(110)-oriented orthorhombic NaAlF4 surface (space group Cmcm, #63), d_slab = 10.6 Å; DFT (PBEsol); E_vac − E_VBM 8.05 eV
(110)-oriented monoclinic Ta9Nb2 surface (space group C2/m, #12), d_slab = 8.9 Å; DFT-LDA; D(E) averaged from about 0.2 eV below to about 0.2 eV above E_F 1.216 states/eV per atom
(100)-oriented orthorhombic YPdAs surface (space group Pnma, #62), d_slab = 13.9 Å; vdW-DF-cx (remark: doubtful: it includes the strain energy of another functional's geometry); specific surface energy 1.68 J/m2
(11-20)-oriented rhombohedral Sc4IrCoNi2 surface (space group R-3m, #166), d_slab = 6.6 Å; HSE06 hybrid DFT (remark: doubtful: it includes the strain energy of another functional's geometry); specific surface energy 1.65 J/m2
(10-10)-oriented rhombohedral Mg4IrRh3 surface (space group R-3m, #166), d_slab = 6.3 Å; DFT (PBEsol); specific surface energy 2.01 J/m2
(11-20)-oriented rhombohedral ordered Cd0.75Zn0.25S surface (space group R3m, #160), d_slab = 10.1 Å; PET-OMat-S (machine-learned potential); specific surface energy 0.32 J/m2
MgAu2F8 (space group C2/m), O substituting for F (site 1 of 3), 1 in 24; r²SCAN+D4; net spin magnetization integrated over the cell 1 μB; maximum local spin moment 0.776 μB
(110)-oriented tetragonal Sc4PS4 surface (space group I4/m, #87), d_slab = 11.5 Å; HSEsol (remark: doubtful: it includes the strain energy of another functional's geometry); specific surface energy 1.17 J/m2
triclinic Ta3VO10 (space group P1, #1); HSE06 hybrid DFT; computed energy band gap 3.40 eV
(101)-oriented tetragonal Ti4Co5Ag surface (space group P4/mmm, #123), d_slab = 11.7 Å; DFT (PBEsol); D(E) averaged from about 0.2 eV below to about 0.2 eV above E_F 0.836 states/eV per atom; near-E_F spin polarization -1.99 %; maximum local spin moment 0.822 μB
triclinic ordered ReS0.5Se0.5Te (space group P-1, #2), two-dimensional crystal, number of layers: 3; HSE06+D3(BJ); computed minimum vertical band gap 1.541 eV; hole effective mass m_h* harmonically averaged over directions 1.076 m_0
trigonal Y3SeS2 (space group P-3m1, #164), S_{i}^0, 24-site supercell, all Δμ = 0 relative to the elemental phases; r2SCAN meta-GGA; defect formation enthalpy ΔH_f 1.26 eV